Simulation summary

an unsupported 4-cation-layer (010) slab cleaved from ferroelectric o-HfO2 (Pca21) (polar axis [001], no adsorbates) was studied in r²SCAN on r²SCAN+rVV10 geometries (remark: not checked against measurements), where its parent-crystal ΔE vs. bulk monoclinic (P21/c) equals 61.7 meV per cation. an unsupported 8-cation-layer (101) slab cleaved from ferroelectric o-ZrO2 (Pca21) (top and bottom surfaces each losing 2 O per 37 Å² cell and gaining 2 F per O lost, polar direction c) was studied in one-shot HSE06 on r²SCAN+rVV10 orbitals and geometries (remark: not checked against measurements), where its parent-crystal ΔE vs. bulk monoclinic (P21/c) equals 62.4 meV per cation. a freestanding (001)-oriented tetragonal Hf0.5Zr0.5O2 (P42/nmc) thin film with a thickness of 6 cation layers (3.6 × 3.6 × 5.2 Å cell setting, Hf/Zr ordered in alternate layers, substitutional NH on 2 O site(s) per 26 Å² of each surface) was studied in r²SCAN+rVV10 (remark: not checked against measurements), where its parent-crystal ΔE vs. bulk monoclinic (P21/c) equals 94.5 meV per cation.